## Nb(CH$_{3}$)$_{2}$Cl(ads) → Nb(CH$_{3}$)$_{2}$(ads) + Cl(ads) on Si-terminated NbSi$_{2}$(10$\bar{1}$2)
rev-vdW-DF2 results
TS Nb···Cl distance (bond cleavage): 3.50 angstrom
magnitude of the TS imaginary frequency with the slab atoms held fixed: 101 cm^-1
Q$_{ads}$^TS (Bader, net): -0.21 e
ΔE$_{ZPE}$‡ for the forward reaction: -0.05 eV